Calculations on polar orthorhombic (Pca21) Hf0.5Zr0.5O2 with Be on 9.38% of the cation sites and compensating vacancies on 4.69% of the O sites (stress-free, one quasi-random Zr15Hf14Be3O61 cell, single domain, axis 1 the long one and 3 along the polarization as counted from fluorite) with r2SCAN+rVV10 (remark: not checked against measurements) yield an elastic constant C11 of 338 GPa, an elastic constant C22 of 335 GPa, an elastic constant C33 of 346 GPa, an elastic constant C23 of 121 GPa, an elastic constant C13 of 118 GPa and an elastic constant C12 of 138 GPa.

With LDA, we obtain for Cr-doped polar orthorhombic HfO2 (Pca2₁) with Cr on 6.25% of cation sites and charge-compensating vacancies on 1.56% of O sites (at zero stress, single quasirandom Hf30Cr2O63 supercell without domain walls, tensor axes: 1 long axis, 3 along P (P = 0 in fluorite)) (remark: not checked against measurements) an elastic constant C11 of 397 GPa, an elastic constant C22 of 402 GPa, an elastic constant C33 of 382 GPa, an elastic constant C23 of 138 GPa, an elastic constant C13 of 130 GPa and an elastic constant C12 of 164 GPa.

With r2SCAN+rVV10, we obtain for O-doped wurtzite AlN with O on 6.25% of anion sites and charge-compensating vacancies on 2.08% of cation sites ((0001) film at 0% biaxial strain, Al47N45O3 cell, single domain) (remark: not checked against measurements) an elastic constant C11 of 391 GPa, an elastic constant C12 of 135 GPa, an elastic constant C13 of 105 GPa, an elastic constant C33 of 365 GPa and an elastic constant C44 of 117 GPa.

With r²SCAN, we obtain for Lu-doped wurtzite AlN with Lu on 8.33% of cation sites ((0001) monodomain film, in-plane biaxial strain -1%, a single quasi-random Al44Lu4N48 configuration) (remark: not checked against measurements) an elastic constant C11 of 382 GPa, an elastic constant C12 of 152 GPa, an elastic constant C13 of 117 GPa, an elastic constant C33 of 355 GPa and an elastic constant C44 of 108 GPa.

Calculations on wz-Zn0.67Mg0.33O with 4.17% of the O sites vacant and no compensating defects (single-domain, fully relaxed Zn32Mg16O46 supercell, one special quasi-random structure) with HSE (remark: not checked against measurements) yield an elastic constant C11 of 198 GPa, an elastic constant C12 of 103 GPa, an elastic constant C13 of 88 GPa, an elastic constant C33 of 179 GPa and an elastic constant C44 of 48 GPa.

Calculations on cation–anion codoped Pca2₁ ZrO2 (Ta on 3.12% of cation sites, N on 1.56% of anion sites) (at zero stress, single quasirandom Zr31TaO63N supercell without domain walls, tensor axes: 1 long axis, 3 along P (P = 0 in fluorite)) with r²SCAN (remark: not checked against measurements) yield an elastic constant C11 of 351 GPa, an elastic constant C22 of 389 GPa, an elastic constant C33 of 385 GPa, an elastic constant C23 of 127 GPa, an elastic constant C13 of 101 GPa and an elastic constant C12 of 133 GPa.

Calculations on Mg-doped wurtzite ZnO with Mg on 41.7% of cation sites (single-domain, fully relaxed Zn28Mg20O48 supercell, one special quasi-random structure) with LDA (remark: not checked against measurements) yield an elastic constant C11 of 212 GPa, an elastic constant C12 of 126 GPa, an elastic constant C13 of 113 GPa, an elastic constant C33 of 197 GPa and an elastic constant C44 of 43 GPa.

Calculations on Mg/Ta co-substituted wurtzite GaN with cation-site fractions of 33.3% Mg and 16.7% Ta (single-domain, fully relaxed Ga24Mg16Ta8N48 supercell, one special quasi-random structure) with r2SCAN+rVV10 (remark: not checked against measurements) yield an elastic constant C11 of 261 GPa, an elastic constant C12 of 120 GPa, an elastic constant C13 of 100 GPa, an elastic constant C33 of 200 GPa and an elastic constant C44 of 75 GPa.

With r2SCAN+rVV10, we obtain for polar orthorhombic (Pca21) ZrO2 with Se on 1.56% of the anion sites (σ = 0, Zr32O63Se simulation cell, monodomain, direction 1 = longest axis, direction 3 = +P defined from the fluorite structure) (remark: not checked against measurements) an elastic constant C11 of 363 GPa, an elastic constant C22 of 367 GPa, an elastic constant C33 of 354 GPa, an elastic constant C23 of 123 GPa, an elastic constant C13 of 104 GPa and an elastic constant C12 of 147 GPa.

Calculations on B-doped wurtzite Al0.67Sc0.33N with B on 16.7% of cation sites ((0001) monodomain film, in-plane biaxial strain 0%, a single quasi-random Al24Sc16B8N48 configuration) with LDA (remark: not checked against measurements) yield an elastic constant C11 of 291 GPa, an elastic constant C12 of 159 GPa, an elastic constant C13 of 134 GPa, an elastic constant C33 of 187 GPa and an elastic constant C44 of 97 GPa.

With r²SCAN, we obtain for polar orthorhombic (Pca21) Hf0.5Zr0.5O2 with Mg on 3.12% of the cation sites and compensating vacancies on 1.56% of the O sites ((001) film at +2% biaxial strain, one quasi-random Zr16Hf15MgO63 cell, single domain, axis 1 the long one and 3 along the polarization as counted from fluorite) (remark: not checked against measurements) an elastic constant C11 of 211 GPa, an elastic constant C22 of 356 GPa, an elastic constant C33 of 355 GPa, an elastic constant C23 of 105 GPa, an elastic constant C13 of 58 GPa and an elastic constant C12 of 58 GPa.

Calculations on Be/Zr co-substituted wurtzite GaN with cation-site fractions of 8.33% Be and 8.33% Zr (single-domain, fully relaxed Ga40Be4Zr4N48 supercell, one special quasi-random structure) with LDA (remark: not checked against measurements) yield an elastic constant C11 of 334 GPa, an elastic constant C12 of 136 GPa, an elastic constant C13 of 113 GPa, an elastic constant C33 of 349 GPa and an elastic constant C44 of 85 GPa.